Ir(111) with adsorbed Si(CH<sub>3</sub>)<sub>2</sub> was studied in rev-vdW-DF2, where its minimum bond length from adsorbed-species silicon to surface iridium equals 2.39 Å, its adsorbate C–H bond length equals 1.10 Å and its adsorbate C–Si bond length equals 1.89 Å.
Within HSE06-D3(BJ) on r2SCAN+rVV10 geometries, one O atom on free-standing monolayer 1H-MoS2 with O in place of one S of the upper face (where it lands from above) is found to have a calculated Γ-point band gap (81-atom sheet supercell) of 2.12 eV.
Within HSE06-D3(BJ)//r2SCAN+rVV10, the reaction Zr* + F* + Hhfac(g) → Zr(hfac)* + HF(g) at a top Zr atom (originally bonded to already come out onto the surface, 6.4 Å from its site, and has 6 F) on ZrO<sub>2</sub>(-111) (monoclinic, fluorinated surface, 18.0 F/nm²) (1.33 nm² supercell with the surface rebuilt) (remark: not checked against measurements; the surface has many rebuilt forms, and lower ones may exist; the surface is metastable, as it has a lower form) is found to have a reaction energy for uptake of the ligand of -0.35 eV.
Within rev-vdW-DF2//r2SCAN+rVV10, the reaction Sn* + 4 F* + 3 SiCl4(g) → Sn vacancy + SnFCl3(g) + 3 SiFCl3(g) at a top Sn atom (originally bonded to 6 F) on SnF<sub>4</sub>(001) (cell area 1.65 nm²) (remark: r2SCAN+rVV10 missed its lab check on which materials etch) is found to have an overall reaction energy per removed atom of 0.69 eV.